formula & space group & method & electronic density of states at the Fermi level N(E$_F$) [per eV per atom] \\
\hline
PdRhO2 & R-3m & DFT-r2SCAN & 0.15 \\
La$_3$Co$_7$Pt$_2$ & R$\bar{3}$m, rhombohedral & DFT-r2SCAN & 0.34 \\
Cu2ZrSi & Cmcm & DFT-r2SCAN & 0.33 \\
Ca$_5$Ag$_2$Sn & I4/mcm, tetragonal & DFT-r2SCAN & 0.45 \\
Ba2SrAg3 & P4/mmm & DFT-r2SCAN & 0.92 \\
BaSr$_6$Mg$_6$ & Immm, orthorhombic & DFT-r2SCAN & 1.03 \\
ScCrRh14 & P4/mmm & DFT-r2SCAN & 1.05 \\
full-Heusler Pd$_2$TiSn & - & DFT-r2SCAN & 0.57 \\
Ti3Si & I4/mmm & DFT-r2SCAN & 0.72 \\
Pt$_{12}$ZnSb$_3$ & P4/mmm, tetragonal & DFT-r2SCAN & 0.41 \\
SrRuPdAs2 & I-4m2 & DFT-r2SCAN & 0.69 \\
ZrFe$_4$Pd & F$\bar{4}$3m, cubic & DFT-r2SCAN & 0.87 \\
Zr2C & R-3m & DFT-r2SCAN & 0.53 \\
Hf2TaCo2 & Immm & DFT-r2SCAN & 0.87 \\
Y$_5$Zn$_2$Sb & I4/mcm, tetragonal & DFT-r2SCAN & 0.62 \\
Co2TaTe2 & Pnma & r²SCAN+rVV10 & 0.29 \\